Compound, Method, Distance to the closest Ir atom at the transition state for the easiest surface hop [angstrom], Height above the topmost atom of the clean surface at the saddle point of the lowest-barrier hop [angstrom], net Bader charge at the saddle point of the lowest-energy hopping path [e], Magnitude of the adatom's Hirshfeld spin moment at the transition state of the lowest-barrier hop [μ_B]
single Zn atom adsorbed on Ir(100), r2SCAN+rVV10, 2.45, 2.02, 0.45, 0.00